Compound  Case  Theory  Entropy at 298 K and 1 bar relative to the separated reactants [J/(mol K)]  Sn-B distance (additional bond between the two reactants) [Å]  Sn-B Mayer bond order (additional bond between the two reactants)  H-B distance (additional bond between the two reactants) [Å]  H-B Mayer bond order (additional bond between the two reactants)  Total Hirshfeld charge on the first reactant's atoms [e]
encounter complex for gas-phase conversion of SnH3Cl and BH3 into SnH4 and BH2Cl by ligand exchange  multiplicity = 1  ωB97X-D3(BJ)  -125.4  2.40  0.36  1.24  0.72  0.20